Simulation summary

Within HSE06 ΔSCF on r2SCAN+rVV10 geometries, a Zr atom (in C7H12NOZr; bonded to O, N and 5 C, and to 2 O of the surface) of the adsorbed product of the step O-Zr(C5H5)(NMe2)2* + H2O → O-Zr(C5H5)(NMe2)(OH)* + HNMe2 (earlier: ZrCp(NMe2)3 binds at O-H and loses NMe2 as HNMe2) on hydroxylated monoclinic ZrO2(-111), with 4.5 bridging OH per nm² (coverage 0.75 per nm²) (remark: its lab check passed, but had no case like this; the product may have lower forms; less sure for a transition metal in a compound) is found to have a ΔE_B(Zr 3d5/2) relative to the substrate line of -0.31 eV.